DFT results

Task: estimate the r²SCAN+SOC result for orthorhombic W₂Al₃Ge (Amm2) (remark: doubtful: the cell and its end members may not have kept one structure).
Answer: formation energy referenced to the I4/mmm phases of WGe₂ and WAl₂ -28.55 meV/atom